Simulation summary

Nb11Ta, (001)-oriented slab, ≈15 Å thick, Nb → Cr substitution at the outermost Nb sites | DFT-HSE06 | electronic DOS in a window of about ±0.2 eV centered on the Fermi energy 0.852 states/eV per atom | spin polarization ratio near the Fermi energy 7.75 % | max. atomic spin moment ms 3.464 μ_B
Mn2Ge (space group I4/mmm), Fe-for-Mn substitution (12-fold site), dopant: Fe, 5% | DFT-PBEsol | lattice parameter along the a axis 3.519 angstrom | cell length c 12.32 angstrom | mean dopant-site bond length (CN = 12) 2.545 angstrom | relative change in volume per atom 0.412 %